At the HSE12 level, neutral antisite Ga on the Ca sublattice (Ga_Ca) (14-fold site) in Ca₅MgGa₂ in Fmmm (supercell of 32 atoms) shows a density of states within about 0.4 eV of the Fermi energy of 0.558 states/eV per atom.

According to r2SCAN+SOC, Ta-site Rh (Rh_Ta) (site 1 of 2) in 4Hb-TaS₂ (sublattice concentration 1/12) has a density of states within about 0.4 eV of the Fermi energy of 0.465 states/eV per atom.

At the GGA-PBEsol level, Al-site Ge (Ge_Al) (3-fold site) in Ga₂Al₂N₃P in R3m (sublattice concentration 1/8) shows a density of states within about 0.4 eV of the Fermi energy of 0.161 states/eV per atom.

According to LDA, a neutral C interstitial in YZr2Ga9 in P4/mmm (24-atom cell) has a density of states within about 0.4 eV of the Fermi energy of 0.359 states/eV per atom.

According to rMS-RPBEl, Ru-site Al (Al_Ru) in tetragonal perovskite SrRuO₃ in I4/mcm (25% Al doping) has a density of states within about 0.4 eV of the Fermi energy of 0.259 states/eV per atom, a spin polarization near the Fermi level of -17.01 %, a cell spin magnetic moment of 6.955 μB and a max. atomic spin moment ms of 1.632 μB.

According to HSE06, a neutral Te vacancy (7-fold site) in Sc7As2Te2 in Imm2 (33-atom cell) (remark: doubtful: the average over energy may be far from the value at the Fermi level itself, and can even change the other way) has a density of states within about 0.4 eV of the Fermi energy of 0.577 states/eV per atom.

At the r²SCAN level, Zr₈NO₃ in C2/m shows a density of states within about 0.4 eV of the Fermi energy of 0.410 states/eV per atom.

At the r²SCAN level, Pt-site Ir (Ir_Pt) in Pt₂PdAl in P4/mbm (sublattice concentration 1/16) shows a density of states within about 0.4 eV of the Fermi energy of 0.528 states/eV per atom.

At the HISS level, neutral antisite Ru on the Pt sublattice (Ru_Pt) in RuPt₂ in I4/mmm (supercell of 27 atoms) shows a density of states within about 0.4 eV of the Fermi energy of 0.766 states/eV per atom.

At the HSE06+D3(BJ) level, TiTe₂ in P6₃mc shows a density of states within about 0.4 eV of the Fermi energy of 0.290 states/eV per atom.

At the LDA level, Nb₅Ru in P4/mmm shows a density of states within about 0.4 eV of the Fermi energy of 0.846 states/eV per atom.

According to HSE06, YPo in Fm-3m has a density of states within about 0.4 eV of the Fermi energy of 0.570 states/eV per atom.

At the r2SCAN+D3(BJ) level, Bi-site As (As_Bi) in LaAu₉Bi₂ in C2/m (sublattice concentration 1/6) shows a density of states within about 0.4 eV of the Fermi energy of 0.388 states/eV per atom.

According to HSE06, La₂AgF₈ in C2/m has a density of states within about 0.4 eV of the Fermi energy of 0.240 states/eV per atom.

According to r²SCAN, ordered Hf₃Te₀.₅S₀.₅ in I222 has a density of states within about 0.4 eV of the Fermi energy of 0.666 states/eV per atom and an enthalpy of mixing ΔH_mix from the I-4 end members Hf₃Te and Hf₃S of 25.44 meV atom⁻¹.

At the TM level, Mo-site Nb (Nb_Mo) in TiMoNi₂Al₄ in Pmm2 (sublattice concentration 1/4) shows a density of states within about 0.4 eV of the Fermi energy of 0.696 states/eV per atom.